r²SCAN run on CaFeNb2N4 (Cmcm) finished: electronic DOS at the Fermi energy = 0.19 per eV per atom